DFT results

compound; symmetry; theory; result
Ba4TiAs4; P-43n; r2SCAN+rVV10 shifted to the HSE06 gap; "static refractive index n(0) 2.92; electronic part of the relative permittivity (εel) 8.54; n at 589 nm 3.65; direct-transition absorption onset at α = 1 × 10⁴ cm⁻¹ 1.64 eV; calculated optical absorption onset relative to Eg 0.02 eV; direct-transition absorption onset at α = 10 × 10⁴ cm⁻¹ 1.84 eV"
Ba2SrZr2O7; I4/mmm; r2SCAN shifted to the HSE06 gap; "static refractive index n(0) 1.98; electronic part of the relative permittivity (εel) 3.91; n at 589 nm 2.01; zero-frequency electronic birefringence Δn(0) 0.029; Δn(589 nm) 0.032; Abbe number 37"
Ba3Al2ThO8; P-3m1; r2SCAN shifted to the HSE06 gap; "static refractive index n(0) 1.85; electronic part of the relative permittivity (εel) 3.43; n at 589 nm 1.88; zero-frequency electronic birefringence Δn(0) 0.059; Δn(589 nm) 0.062; Abbe number 41"
AgCuAl2S4; I-42m; r2SCAN shifted to the HSE06 gap; "static refractive index n(0) 2.32; electronic part of the relative permittivity (εel) 5.40; n at 589 nm 2.43; zero-frequency electronic birefringence Δn(0) 0.074; Δn(589 nm) 0.082; direct-transition absorption onset at α = 1 × 10⁴ cm⁻¹ 2.66 eV"
BaPtCl6; R-3m; r2SCAN+rVV10 shifted to the HSE06 gap; "static refractive index n(0) 2.12; electronic part of the relative permittivity (εel) 4.52; n at 589 nm 2.25; zero-frequency electronic birefringence Δn(0) 0.120; Δn(589 nm) 0.146; direct-transition absorption onset at α = 1 × 10⁴ cm⁻¹ 2.94 eV"
Co2PoO3Cl2; P2_1/m; r2SCAN+U+rVV10 shifted to the HSE06 gap; "static refractive index n(0) 2.06; electronic part of the relative permittivity (εel) 4.24; n at 589 nm 2.12; zero-frequency electronic birefringence Δn(0) 0.111; Δn(589 nm) 0.126; Abbe number 24"
InTiI4; C2/m; r2SCAN+U+rVV10 shifted to the HSE06 gap; "static refractive index n(0) 2.54; electronic part of the relative permittivity (εel) 6.46; n at 589 nm 2.85; zero-frequency electronic birefringence Δn(0) 0.578; Δn(589 nm) 1.082; direct-transition absorption onset at α = 1 × 10⁴ cm⁻¹ 1.49 eV"
WCl3; P1; r2SCAN+U+rVV10 shifted to the HSE06 gap; "static refractive index n(0) 2.53; electronic part of the relative permittivity (εel) 6.42; n at 589 nm 3.12; zero-frequency electronic birefringence Δn(0) 0.092; Δn(589 nm) 0.439; direct-transition absorption onset at α = 1 × 10⁴ cm⁻¹ 1.08 eV"
Ba(NH3)2(BH4)2; Pnc2; r2SCAN+rVV10 shifted to the HSE06 gap; "static refractive index n(0) 1.57; electronic part of the relative permittivity (εel) 2.48; n at 589 nm 1.59; zero-frequency electronic birefringence Δn(0) 0.003; Δn(589 nm) 0.003; Abbe number 53"
Ba2AsI; R-3m; r2SCAN+rVV10 shifted to the HSE06 gap; "static refractive index n(0) 2.39; electronic part of the relative permittivity (εel) 5.69; n at 589 nm 2.75; zero-frequency electronic birefringence Δn(0) 0.011; Δn(589 nm) 0.022; direct-transition absorption onset at α = 1 × 10⁴ cm⁻¹ 1.83 eV"
DyWO4Cl; C2/m; r2SCAN shifted to the HSE06 gap; "static refractive index n(0) 1.89; electronic part of the relative permittivity (εel) 3.58; n at 589 nm 1.93; zero-frequency electronic birefringence Δn(0) 0.098; Δn(589 nm) 0.106; Abbe number 36"
BaZr4(PO4)6; R-3; r2SCAN shifted to the HSE06 gap; "static refractive index n(0) 1.66; electronic part of the relative permittivity (εel) 2.77; n at 589 nm 1.68; zero-frequency electronic birefringence Δn(0) 0.021; Δn(589 nm) 0.022; Abbe number 49"